Simulation summary

| compound | space group | system | method | remark | result |
|---|---|---|---|---|---|
| Ag3LiO4 | #218 | - | r²SCAN | metallic, and in good metals electrons carry most of the heat | Debye velocity v_D 1.96 km/s; maximum sound velocity over all directions 5.30 km/s; slowest speed of sound in any crystal direction 1.34 km/s; polycrystalline acoustic impedance 32.6 MRayl; κ_min (Cahill, 300 K) 0.80 W/(m K) |
| Ta2ZrB4 | #71 | - | r²SCAN | - | formation energy per atom -0.93 eV atom⁻¹ |
| two-layer pseudowollastonite (monocalcium silicate) | - | - | r²SCAN0 | - | high-frequency dielectric constant ε_∞ 2.56; frequency of the lowest Γ-point optical mode 82 cm^-1; top of the phonon spectrum at Γ with the LO–TO correction applied 1207 cm^-1 |
| (201) NiNb4Si surface | #124 | treated as non-magnetic | r²SCAN | - | work function 3.91 eV |
| Cs6SiS4 | #186 | - | r²SCAN+rVV10 | - | formation energy per atom -1.10 eV atom⁻¹ |
| Ru2La2Si2C | #12 | - | GGA-PBEsol | - | theoretical density 7.05 g/cm^3; energy above the lowest-energy combination of other phases -14 meV/atom; density of states at the Fermi energy 0.36 per eV per atom |
| Ag2In2SeS3 | C2 | - | r²SCAN | - | average volume per atom 25.4 Å³ per atom |
| Cd2HgS3 | #9 | - | r²SCAN | - | total magnetic moment per atom 0.00 Bohr magnetons per atom |